{"compound": "gas-phase protolysis Rh(EtCp)(chd) + PH3 → Rh(PH2)(chd) + EtCpH", "system": "EtCpH: 1-ethylcyclopentadiene, chd: 1,3-cyclohexadiene", "method": "r2SCAN-D4//ωB97X-D3(BJ)", "remark": "the same calculation in ωB97M-V missed its lab check on transition metals' reaction enthalpies", "298 K reaction enthalpy [kJ/mol]": 161.0}
{"compound": "alpha-Al2O3", "system": "(Ca_Al–Cu_i) defect complex, charge -1, spin 1/2, about C3 symmetry, nucleus: O with 4 Al at 1.83 to 2.02 Å, 4.82 Å from the atom with the most spin, mean of 3 alike", "method": "PBEsol on HSE06 geometries", "remark": "this charge is never the stable one", "¹⁷O A_iso [MHz]": -12.3, "¹⁷O anisotropic HFCC A_aniso (A∥ = A_iso + 2A_aniso) [MHz]": -0.26, "¹⁷O quadrupole coupling constant [MHz]": 1.98, "Voronoi spin population of the atom [electrons]": 0.003}
{"compound": "Cl at the Σ9 (114)[1-10] symmetric tilt grain boundary in bcc W", "system": "interstitial, 4.69 solute atoms per nm²", "method": "r2SCAN + Landauer transport", "remark": "this method missed its lab check on pure metals' clean boundaries; the solute changed the boundary's structure; the functionals differ widely on the added resistance; may not be converged", "change in specific resistance relative to the clean grain boundary [fΩ m²]": 0.41, "AR [fΩ m²]": 1.74, "⟨R⟩, average electron reflection probability [%]": 60.2, "areal Landauer conductance [×10¹⁵ S/m²]": 0.3462}
{"compound": "interstitial O near the interface of Al2O3 on cation-terminated In0.5Ga0.5As(001)", "system": "6.0 Å into the In0.5Ga0.5As from interface 2, the lower cation-terminated (001) face of In0.5Ga0.5As against Al2O3, bonded to 1 As + 1 Ga + 1 In at charge +2, bonded to 2 Ga + 2 In at charge -2", "method": "HISS", "remark": "one site in one model; a metastable level in HSE06; its depth differs with its charge; the same calculation in HSE06 missed its lab check", "ε(+2/+1) − E_VBM, In0.5Ga0.5As [eV]": 0.37}
{"compound": "dissociation of Si2H6* into SiH3SiH2* and H* on the Si-terminated NbSi2(10-12) surface precovered with 13.7 Si atoms/nm²", "system": "1.53 nm² surface supercell", "method": "optB88-vdW//rev-vdW-DF2", "remark": "not checked against measurements; the layer has a lower arrangement that the search missed", "reaction energy at infinite separation of the adsorbed species [eV]": -0.98}
{"compound": "F dopant at the O site of amorphous In-Zn-O with cation ratio In:Zn = 1:2", "system": "at an O site originally bonded to Zn at 1.93 Å, Zn at 2.07 Å, Zn at 2.07 Å, Zn at 2.15 Å, Zn at 2.16 Å, Fermi level at the conduction band minimum, against ½F2 and ½O2", "method": "HISS", "remark": "a learned potential made the glass; not checked against measurements; one site in one model", "defect formation energy, q = +1 [eV]": -1.08}
{"compound": "wurtzite GaN", "space_group": "P63mc", "system": "Mn on Ga's site next to a vacancy of Ga, charge 0, spin 5/2, about Cs symmetry, nucleus: Ga with 4 N at 1.93 to 1.95 Å, 3.16 Å from the atom with the most spin, mean of 2 alike", "method": "DD-PBE0 on HSE06 geometries", "remark": "may be spin-contaminated; the isotropic part lacks core polarization", "⁶⁹Ga isotropic hyperfine coupling [MHz]": 27.7, "axial hyperfine coupling constant b of ⁶⁹Ga (with A∥ = a + 2b) [MHz]": 1.45}
{"compound": "amorphous HfO2 with a surface OH density of 6.7 nm⁻²", "system": "N atom (bonded to 2 H and C, and to Hf of the surface) of intact adsorbed tBuNH2, at a coverage of 0.84/nm²", "method": "PBEsol ΔSCF on r2SCAN+rVV10 geometries", "remark": "not checked against measurements; one small patch, and a learned potential made the glass", "core-level N 1s binding-energy shift (relative to N bonded to 2 H and C in gaseous tBuNH2) [eV]": -0.43}